Computed values

r²SCAN predicts that Mg on Si's site next to P on Si's site in 4H-SiC (space group P63mc) (in its lowest form at each charge) (remark: not checked against measurements) has a (+/0) CTL above the VBM of 0.10 eV, a pressure coefficient of the energy separation from the VBM up to the (+1/0) level of 0 meV/GPa and a rate of change with pressure of E<sub>C</sub> − E<sub>T</sub> for the (+1/0) level of 2 meV/GPa.